[DFT-PBEsol] As6 Mn4 S3 in R3m, no. 160, substitutional silicon impurity at the arsenic site (site 2 of 4), site fraction 1/12: density of states within about 0.4 eV of the Fermi level = 0.473 states/eV per atom
[DFT-r2SCAN] Ba1 Ca2 Mg1 in P4/mmm, no. 123, substitutional zinc impurity at the magnesium site, site fraction 1/8: density of states within about 0.4 eV of the Fermi level = 1.134 states/eV per atom